DFT results

## KPtF6 (potassium hexafluoroplatinate(V)) (R-3m, No. 166), (11-20) slab, 3.8 Å film
SOGGA results
density of electronic states g(E) within roughly 0.2 eV on either side of the Fermi level: 1.764 states/eV per atom

## WFePd6 (P4/mmm)
HSE06 results
maximum atom-resolved spin moment: 3.722 μB

## CdO (cadmium oxide), thin film exposing the (10-10) face, about 13 Å thick
HSE06 results
computed band gap E_g: 1.3 eV

## Zr2NbBi (1 1 0) surface (P4/mmm, No. 123), 12.9 Å film
AM05 results
computed band gap E_g: 0.0 eV

## AuO (I4_1/a, No. 88), substitutional S on the O site, 1 in 16
PBEsol results
computed widest band gap in the vicinity of the Fermi level: 0.361 eV
computed occupied-unoccupied gap: 0.361 eV

## TaNb7 (I4/mmm, No. 139), neutral Nb vacancy (site 3 of 3), 32-atom cell
r2SCAN+SOC results
density of electronic states g(E) within roughly 0.4 eV on either side of the Fermi level: 1.325 states/eV per atom

## PBr5 (phosphorus pentabromide) (Pbcm, No. 57), neutral O interstitial, 48-atom cell, Br-rich
r2SCAN results
remark: doubtful: it includes the strain energy of another functional's geometry
energy of formation: 1.2 eV

## RuNiCu2 (11-20) surface (R3m, No. 160), 3.9 Å film
r2SCAN results
remark: doubtful: the cells may be in different spin or electronic states, so their differences needn't come from the stated change
E_vac − E_F: 4.2 eV

## CuO (cupric oxide) (I4/m, No. 87), neutral Cu vacancy, 32-atom cell, O-rich
SevenNet-l3i5 (machine-learned potential) results
energy of formation: 0.0 eV

## SrPt2GaGe (P4/nmm), (100) surface, 6.5 Å film
PBEsol results
E_vac − E_F: 3.7 eV

## CrPt5 (P4/mmm), (110) surface, 3.8 Å film
PBEsol+DMFT results
largest long-lived d-shell local moment in the paramagnetic state: 2.093 μB
maximum equal-time d-shell moment: 2.828 μB
quasiparticle mass renormalization: 1.749

## Cu4CrSe4 (I-42m, No. 121), substitutional Mo on the Cr site, 1 in 4
HSE06 results
total spin moment per cell: 8 μB
maximum atom-resolved spin moment: 3.209 μB

## Ir2Rh (I4_1/amd, No. 141)
optB88-vdW results
computed band gap E_g: 0.0 eV

## YInGa2Al2N6 (C2)
SevenNet-l3i5+D3(BJ) (machine-learned potential) results
polycrystalline transverse sound velocity: 3.327 km/s
Θ_D (elastic): 475.3 K

## MgZnSe2 (Pmc21)
HSE06 results
computed widest band gap in the vicinity of the Fermi level: 2.957 eV
computed occupied-unoccupied gap: 2.957 eV

## Cs3RbHg2Sn2 (Pm)
PBEsol results
cell length a: 7.057 Å
unit-cell edge length b: 7.034 Å
lattice parameter c: 7.346 Å